First-principles data

hydroxylated α-Al2O3(0001), with 15.3 bridging OH per nm², band of the O-H stretch of hydrogen-bonded OH bonded to two Al and Hf (2 modes per cell) at the reacting site after the step O-H* + HfCl4 → O-HfCl3* + HCl, 1.4 nm² cell by DFT-PBEsol (remark: such values missed their lab check in r2SCAN+rVV10; the product may have lower forms) => harmonic wavenumber (intensity-weighted mean) 3170 cm-1
gas-phase reaction Ga(OMe)3 + NH3 → Ga(NH2)(OMe)2 + MeOH by PBE0-D3(BJ) (remark: not checked against measurements; the saddle lies below the separated products; the reactants first form a complex; the barrier from the reactants' complex may be much higher) => activation enthalpy at 298 K (one step, from separated reactants) -34.1 kJ/mol, activation entropy at 298 K and 1 bar (one step, from separated reactants) -154 J/(mol K)
substitutional chlorine impurity (Cl_O) in an amorphous oxide of Ga and Zn in the atomic ratio 1:5, fourfold O site in the pristine host with Ga at 1.84 Å and Zn at 1.96, 2.06 and 2.15 Å, E_F = E_C, ½Cl2 and ½O2 as references by DD-PBE0 (remark: a learned potential made the glass; not checked against measurements; one site in one model) => formation energy (charge +1) 2.45 eV
aqueous Si(OSiH3)(OH)2-OSiH3 + HF reaction (Si–O cleavage, SiO2 cluster model), 1 further explicit water, etchant at 1 mol/L, associative path by PBE0-D3(BJ)/SMD//B3LYP-D4 (remark: this method missed its lab check; the change with temperature is unreliable) => log10 of the Eyring rate per bond in s⁻¹ (80 °C, 1 mol/L of etchant) -0.8
the gas-phase ligand exchange AlH(CH3)2 + Al(C2H5)3 → AlH(C2H5)(CH3) + Al(C2H5)2(CH3) by CCSD(T)//ωB97X-D3(BJ) (remark: not checked against measurements) => reaction enthalpy at 298 K 0.1 kJ/mol
β-Si3N4(0001) with 6.0 NH2 and 6.0 NH per nm², band of the antisymmetric N-H stretch of weakly hydrogen-bonded NH2 bonded to Si (5 modes per cell) at the reacting site before the step Mo(CO)6 → Mo(CO)5* + CO, 1.5 nm² cell by DFT-PBEsol (remark: such values missed their lab check in r2SCAN+rVV10) => harmonic wavenumber (intensity-weighted mean) 3509 cm-1
substitutional S on the Si site at the Si-terminated CoSi2(111)/Ta-terminated WC-type TaN(0001) coincidence interface, A = 0.86 nm² per solute, coincidence lattice of 7:12 surface meshes, azimuthal rotation 10.9°, TaN strained by -2.2% and -2.2% by DFT-PBEsol (remark: the same calculation in r2SCAN missed its lab check; an idealized interface, with no sites tried inside the TaN; the conductor would break within itself first) => Rice-Wang change in the work of separation per solute atom (negative if embrittling) (solute on the TaN fracture surface) -1.81 eV
the reaction cyclo[CH(SiH3)CHCHCHCH]* → cyclo[CH(SiH2)CHCHCHCH]* + H* on Si-terminated tetragonal MoSi2(112) by optB88-vdW//rev-vdW-DF2 (remark: not checked against measurements; the surface itself rearranges) => reaction energy (each species adsorbed separately) -0.67 eV